Calculated properties

As measured, Al0.5In0.5N (alloy, wurtzite, P63mc) has an optical gap of 2.56 eV (film, sputtered on sapphire, degenerate n-type 10^20-10^21 cm-3, Burstein-Moss shifted). HSE06+D3(BJ) gives orthorhombic AlInN2 [Pmc2_1] (with +0.8% equibiaxial strain parallel to (001) in the ordered crystal's frame) a calculated max. energy gap near EF of 2.352 eV and a calculated HOMO-LUMO gap of 2.352 eV. HSE06@PBE gives a neutral N self-interstitial (N_i) in rhombohedral Ge3Si3N8 [R3] (cell size N_atoms = 28) (remark: doubtful) a calculated max. energy gap near EF of 2.018 eV. r2SCAN meta-GGA predicts that a neutral vacant Se site (VSe) (next to 4 Cd) in trigonal ZnCd3S2Se2 [P3m1] (cell size N_atoms = 32) has a calculated max. energy gap near EF of 1.462 eV and a calculated HOMO-LUMO gap of 1.462 eV. r2SCAN meta-GGA gives a Sn dopant on an Al site (SnAl) in CuPt-ordered AlGaAs2 [R3m] (1/7 substitution) a calculated max. energy gap near EF of 1.164 eV and a calculated HOMO-LUMO gap of 0.000 eV. Measurements on SiC (phase not stated) find a band gap of 3.0 eV (indirect, at low temperature). GGA-PBE predicts that trigonal silicon carbide (SiC) [P3m1] has a calculated max. energy gap near EF of 1.745 eV and a calculated HOMO-LUMO gap of 1.745 eV. PBEsol+D3 gives a neutral O vacancy (next to 4 Mg and 2 Zn) in Mg3ZnO4 [Cmmm] (32-atom cell) a calculated max. energy gap near EF of 2.219 eV and a calculated HOMO-LUMO gap of 2.219 eV. GGA-PBEsol gives B on a lattice site (BC) in a sheet of carbon (C) (12.5% B-doped) (remark: doubtful) a calculated max. energy gap near EF of 0.635 eV. PBE0@PBE predicts that a neutral Te vacancy in KLiTe [P4/nmm] (under -1% of biaxial strain in the (001) plane, 24-atom cell) has a calculated max. energy gap near EF of 1.679 eV and a calculated HOMO-LUMO gap of 1.648 eV. HSE06@PBE predicts that monoclinic SnSi5 [C2/m] has a calculated max. energy gap near EF of 0.632 eV and a calculated HOMO-LUMO gap of 0.632 eV. GGA-PBEsol gives monoclinic Al4PSb3 [Cm] a calculated max. energy gap near EF of 0.401 eV and a calculated HOMO-LUMO gap of 0.401 eV. RPBE predicts that Pb4S3Se [I4/mmm] has a calculated max. energy gap near EF of 0.557 eV and a calculated HOMO-LUMO gap of 0.557 eV. PBE0 predicts that F substituting for O (site 2 of 3) in KLaTi2O6 [Amm2] (8.33% F) has a calculated max. energy gap near EF of 3.448 eV and a calculated HOMO-LUMO gap of 0.000 eV.